We ran HSE06 band edges on the r2SCAN+rVV10 line-up on a metal–ferroelectric–metal stack (P4mm PbTiO3 (001) film, CoAl (001) electrodes with Co termination, short-circuited) (17 cation planes thick, ending in PbO, CsCl-type CoAl strained to fit the film, abrupt single-domain model) (remark: this method missed its lab check; sensitive to spin; carriers spilled into the film in r2SCAN+rVV10, so barriers and fields reflect a pinned band edge, not the interface) and found that its conduction-band offset from the electrode Fermi level (P away from the interface) is 1.10 eV, its electron barrier height for polarization directed toward the interface is 0.30 eV, its Schottky barrier for holes ΦBp (P away from the contact) is 1.82 eV and its hole injection barrier at the electrode to which the polarization points is 2.62 eV.

We ran DFT (r2SCAN) on a Ga atom (neighbours O at 1.82, 1.84, 1.89 and 1.91 Å; nearest metal Ga at 3.24 Å; 2.31 Å from the defect) at interstitial H (charge +1; as a hydroxyl; nearest metals Ga at 2.2 Å, Ga at 2.3 Å, Ga at 2.6 Å, Ga at 2.8 Å and Ga at 3.4 Å) in gallium zinc oxide (amorphous, 2 Ga per 1 Zn) (remark: not checked against measurements; a learned potential made the glass; without the cell's charged background, about 0.2 eV higher per unit of positive charge; with the core hole its sign may differ) and found that its Ga 1s binding energy shift in the initial-state approximation, relative to the Ga mean in the pristine film is 0.07 eV and its ΔEB(Ga 1s, initial state) with respect to the same site in the defect-free cell is 0.38 eV.

When substitutional Ca (Ca_{Si}) in diamond cubic silicon is calculated with hybrid DFT (HSE06), the r_min(Ca–Si), charge state q = -2 is 2.74 Å and the displacement of Ca from the lattice site in charge state -2 is 1.07 Å.

When the Ca + Ge system (two neutral atoms in free space) (lowest electronic state found, relative to the separate atoms) is calculated with scalar-relativistic LDA (remark: not checked against measurements), the energy relative to the separated atoms at R = 0.5 Å is 1171.8 eV, the energy relative to the separated atoms at R = 0.6 Å is 633.7 eV, the energy relative to the separated atoms at R = 0.7 Å is 375.6 eV, the energy relative to the separated atoms at R = 0.8 Å is 238.7 eV, the energy relative to the separated atoms at R = 0.9 Å is 157.0 eV and the energy relative to the separated atoms at R = 1 Å is 102.8 eV.

We ran ωB97M-V//ωB97X-D3(BJ) on the unimolecular decomposition GeCl3⁻ → Cl + GeCl2⁻ in vacuum (remark: not checked against measurements) and found that its dissociation energy at 0 K is 4.34 eV.

We ran r2SCAN+rVV10//rev-vdW-DF2 on the reaction Ru(CH2CHCH2)2(cod)* + O* → Ru(CH2CHCH2)(CH2CHCH)(cod)* + OH* on Ru(0001) (cod: 1,5-cyclooctadiene) (remark: the same calculation in rev-vdW-DF2 missed its lab check; a lower path, on which other bonds change too, may exist) and found that its transition-state energy relative to the separately adsorbed reactants is 1.33 eV.

We ran RPBE on a trivalent silicon defect bonded to three oxygen atoms near the interface of SiO2 on the polar faces of 4H-SiC (4.6 Å into the amorphous SiO2 from interface 1, the Si face, (0001), of 4H-SiC against SiO2, total charge 0, reaction: Si• + H2O → Si-OH + H) (remark: one path at one site in one model; not checked against measurements) and found that its ΔEIS vs. DB⁰ + H2O(g) is 0.23 eV and its final-state energy relative to the isolated neutral dangling bond and gas-phase H2O is 0.02 eV.

We ran rev-vdW-DF2 on I substituting for one Zr atom at a depth of 4.3 Å in Si-terminated ZrSi2(021) (axes c < a < b, I relaxes off the site) (remark: this method missed its lab check on pure metals) and found that its reaction energy for substituting I for Zr, consuming HI(g) and yielding ½ H2(g) and Zr(s) is 6.15 eV.

We ran r2SCAN with HSE06 band edges on a C-on-Cu substitution (C_{Cu}) in cuprite copper(I) oxide (remark: a further charge may be stable) and found that its q_max (stable charge states) is 1 e and its minimum stable charge q_min is 0.00 e.

We ran r2SCAN+rVV10 on the reaction iPrOH → C3H7O* + H* (by C-H scission; iPrOH = isopropanol) on bare Mo(110) (1.12 nm² cell) (remark: not checked against measurements) and found that its ΔE_rxn (separated reactants → adsorbed products, surface annealed) is -1.85 eV.

We ran DFT (PBEsol) on the band of the Al-F stretch of F bonded to Al (the lower in wavenumber of 2 such; 9 modes per cell) on fluorinated α-Al2O3(1-102), with 8.2 terminal F and 8.2 bridging F per nm² (1.2 nm² cell) (remark: such values missed their lab check in r2SCAN+rVV10) and found that its intensity-weighted ⟨ν̃_harm⟩ is 861 cm⁻¹.

When Te on O's site in monoclinic ZrO2 (P21/c) (on the O site with 3 Zr neighbours at a mean 2.09 Å, net spin 0 μB at charge +8 and 1 μB at charge +7) is calculated with DFT (r2SCAN) (remark: it has rearranged away from the named sites; one charge is never the lowest (negative U); an unsure charge correction; one vibration describes it poorly; the host also self-traps holes; such barriers missed their lab check, and real ones can be far lower), the classical hole capture barrier at charge +7 from the configuration coordinate diagram is 0.28 eV and the Marcus barrier height for hole trapping at the defect with charge +7 is 0.14 eV.

When electron-impact ion-pair formation from gas-phase CuF(OH) giving Cu(OH)⁺ and F⁻ is calculated with r2SCAN-D4//ωB97X-D3(BJ) (remark: not checked against measurements), the reaction threshold energy from thermochemistry at 0 K is 10.19 eV.

When a C atom (in a molecule with no bond to the surface; bonded to H, N and C; one of 2 alike) of intact adsorbed pyridine on α-cristobalite SiO2(101) with 4.9 Q³ silanols/nm² (coverage 0.61 per nm²) is calculated with HSE06 ΔSCF on r2SCAN+rVV10 geometries (remark: its lab check passed, but had no case like this), the BE(C 1s) relative to E_vac of the surface prior to adsorption (single-line experimental calibration) is 291.50 eV.

When polar orthorhombic (Pca21) Hf0.5Zr0.5O2 with Al on 12.5% of the cation sites and Ta on 12.5% of the cation sites (stress-free, one quasi-random Hf12Zr12Al4Ta4O64 cell, single domain, axis 1 the long one and 3 along the polarization as counted from fluorite) is calculated with r2SCAN+rVV10 (remark: not checked against measurements), the elastic constant C44 is 77 GPa, the elastic constant C55 is 54 GPa and the elastic constant C66 is 98 GPa.

When *SiFI2 → *SiI2 + *F on C54-TiSi2(111) (Si-terminated) is calculated with harmonic transition-state theory on RPBE//rev-vdW-DF2, the 200 °C forward rate constant, log10(k/s⁻¹) is 7.4, the 300 °C forward rate constant, log10(k/s⁻¹) is 8.3, the 400 °C forward rate constant, log10(k/s⁻¹) is 9.0 and the log10 of the reverse reaction rate per site in s⁻¹ at unit coverages and 300 °C is 9.2.